First-principles data

r2SCAN run on MnRh2Ir (P4/mmm) finished: plasma frequency = 5.01 eV, rms Fermi velocity = 3.74 ×10⁵ m/s, resistivity times mean free path = 7.97 ×10⁻¹⁶ Ω m², lowest plasma frequency = 4.57 eV, highest plasma frequency = 5.21 eV, resistivity times mean free path along best axis = 7.48 ×10⁻¹⁶ Ω m²
r2SCAN run on La4Ir (Cmce) finished: plasma frequency = 2.42 eV, rms Fermi velocity = 2.88 ×10⁵ m/s, resistivity times mean free path = 26.2 ×10⁻¹⁶ Ω m², lowest plasma frequency = 2.13 eV, highest plasma frequency = 2.59 eV, resistivity times mean free path along best axis = 23.6 ×10⁻¹⁶ Ω m²
r2SCAN run on MgPd4Ag (C2/m) finished: plasma frequency = 4.76 eV, rms Fermi velocity = 5.46 ×10⁵ m/s, resistivity times mean free path = 13.8 ×10⁻¹⁶ Ω m², lowest plasma frequency = 4.08 eV, highest plasma frequency = 5.64 eV, resistivity times mean free path along best axis = 10.8 ×10⁻¹⁶ Ω m²
r2SCAN run on Zr3Co2NiAl3 (P-62m) finished: plasma frequency = 2.74 eV, rms Fermi velocity = 3.01 ×10⁵ m/s, resistivity times mean free path = 21.0 ×10⁻¹⁶ Ω m², lowest plasma frequency = 1.92 eV, highest plasma frequency = 3.89 eV, resistivity times mean free path along best axis = 11.2 ×10⁻¹⁶ Ω m²
r2SCAN run on Sc3Rh4 (R-3) finished: plasma frequency = 2.80 eV, rms Fermi velocity = 3.00 ×10⁵ m/s, resistivity times mean free path = 21.1 ×10⁻¹⁶ Ω m², lowest plasma frequency = 2.72 eV, highest plasma frequency = 2.94 eV, resistivity times mean free path along best axis = 19.6 ×10⁻¹⁶ Ω m²
r2SCAN run on Ba3In2Sn2 (C2/m) finished: plasma frequency = 2.13 eV, rms Fermi velocity = 3.56 ×10⁵ m/s, resistivity times mean free path = 40.6 ×10⁻¹⁶ Ω m², lowest plasma frequency = 1.37 eV, highest plasma frequency = 2.64 eV, resistivity times mean free path along best axis = 28.9 ×10⁻¹⁶ Ω m²
r2SCAN run on YGa2Bi (P4/mmm) finished: plasma frequency = 5.53 eV, rms Fermi velocity = 9.47 ×10⁵ m/s, resistivity times mean free path = 15.9 ×10⁻¹⁶ Ω m², lowest plasma frequency = 5.51 eV, highest plasma frequency = 5.55 eV, resistivity times mean free path along best axis = 15.6 ×10⁻¹⁶ Ω m²
r2SCAN run on Mg3Ni4Ge4 (Immm) finished: plasma frequency = 4.52 eV, rms Fermi velocity = 5.42 ×10⁵ m/s, resistivity times mean free path = 14.1 ×10⁻¹⁶ Ω m², lowest plasma frequency = 4.02 eV, highest plasma frequency = 5.33 eV, resistivity times mean free path along best axis = 10.9 ×10⁻¹⁶ Ω m²